* RbLaPt4 in P-3m1: r²SCAN+rVV10 mass density 13.71 g/cm3, formation energy ΔEcp relative to the most competing phases 105 meV atom⁻¹, cohesive energy 5.56 eV/atom, density of states at the Fermi level 0.39 per eV per atom